Computed values

Calculations on vanadium on the titanium site in TiSi2 in Cmcm (rich limits from the elemental reference phases or the onset of spontaneous vacancy formation, neglecting secondary compound phases) with optB86b-vdW on r2SCAN geometries (remark: not checked against measurements) yield a solution energy of V under Ti-rich conditions, relative to bulk V of 0.94 eV and a solution energy of V under Si-rich conditions, relative to bulk V of -0.76 eV.
With r2SCAN+rVV10, we obtain for one NH3 molecule in hydrogenated silicon-rich silicon nitride (SRN, a-SiN:H, H atomic fraction 13%) represented by Si52N56H16 (energetically preferred site in one glass model, centered 1.93 Å from the nearest atom of the unperturbed network, closest approach N–H at 1.88 Å) (remark: not checked against measurements; the glass is a bond-switching model; for the intact gas, which may also react with the glass) a gas insertion energy E_ins (w.r.t. the free gas, negative for binding) of -0.62 eV and a zero-point vibrational energy (ZPVE) correction to the solution energy of 0.08 eV.
Calculations on Sn_Hf in HfN in Fm-3m with r2SCAN (remark: not checked against measurements) yield a solution energy of Sn relative to bulk Sn and bulk Hf of 6.62 eV.
With r2SCAN, we obtain for Ta_Ni in Ni3Si in Pm-3m (rich limits from the elemental reference phases or the onset of spontaneous vacancy formation, neglecting secondary compound phases) (remark: not checked against measurements) a solution energy of Ta under Ni-rich conditions, relative to bulk Ta of 1.05 eV and a solution energy of Ta under Si-rich conditions, relative to bulk Ta of 0.47 eV.
With r2SCAN+rVV10 on r2SCAN geometries, we obtain for an extra Y atom in amorphous SiOₓ with x = 1.5 (charge +1, Fermi level at mid-gap, mean over cells' lowest sites) (remark: not checked against measurements; the glass is a bond-switching model; the glass settled further in some cells) a solution energy with respect to elemental bulk Y of -0.33 eV and a solution energy relative to an isolated Y atom of -4.67 eV.
With r2SCAN+rVV10 on r2SCAN geometries, we obtain for an extra Ga atom in amorphous Y2O3 (charge +3, Fermi level at mid-gap, mean over cells' lowest sites) (remark: not checked against measurements; a learned potential made the glass) a solution energy with respect to elemental bulk Ga of -1.22 eV and a solution energy relative to an isolated Ga atom of -4.25 eV.
With RPBE on r2SCAN geometries, we obtain for Ag_i in Mo2C in Pbcn (remark: not checked against measurements) an Ag defect formation energy (reference: elemental bulk Ag) of 6.90 eV.
With RPBE on r2SCAN geometries, we obtain for Sb_C in ZrC in Fm-3m (rich limits from the elemental reference phases or the onset of spontaneous vacancy formation, neglecting secondary compound phases) (remark: not checked against measurements) a solution energy of Sb under Zr-rich conditions, relative to bulk Sb of 4.20 eV and a solution energy of Sb under C-rich conditions, relative to bulk Sb of 5.08 eV.